Calculated properties

1. monoclinic ZrWMoN<sub>2</sub> (No. 9): r2SCAN enthalpy of formation -0.73 eV per atom
2. tetragonal InAsO<sub>4</sub> (No. 88): r2SCAN softest optical mode frequency at q = 0 (negative if unstable) 125.5 cm-1